Computed values

We ran PBEsol on rescaled r²SCAN geometries on a phosphorus interstitial (P_i) in Ru2Al3 in I4/mmm, #139 (under 1 bar each of PH3 and H2, if no compound forms) (remark: not checked against measurements) and found that its common logarithm of the equilibrium P-to-host atom ratio in solid solution at 100 °C is -29.2, its common logarithm of the equilibrium P-to-host atom ratio in solid solution at 400 °C is -16.2 and its common logarithm of the equilibrium P-to-host atom ratio in solid solution at 800 °C is -10.0.

When a phosphorus interstitial (P_i) in titanium in P6_3/mmc, #194 (under 1 bar of P2, if no compound forms) is calculated with PBEsol on rescaled r²SCAN geometries (remark: not checked against measurements; beyond the dilute limit, so only a formal value), the common logarithm of the equilibrium P-to-host atom ratio in solid solution at 100 °C is 23.2, the common logarithm of the equilibrium P-to-host atom ratio in solid solution at 400 °C is 10.7 and the common logarithm of the equilibrium P-to-host atom ratio in solid solution at 800 °C is 4.9.

When a phosphorus interstitial (P_i) in platinum dialuminide in Fm-3m, #225 (P takes a site of Pt and pushes that atom out, under 1 bar each of PH3 and H2, if no compound forms) is calculated with RPBE on rescaled r²SCAN geometries (remark: not checked against measurements; the lowest interstitial has a host atom off its site, which may take a high barrier to reach; in the undisturbed crystal it would dissolve less, bind to vacancies much more strongly and perhaps move faster; beyond the dilute limit, so only a formal value), the common logarithm of the equilibrium P-to-host atom ratio in solid solution at 400 °C is -0.5 and the common logarithm of the equilibrium P-to-host atom ratio in solid solution at 800 °C is 0.4.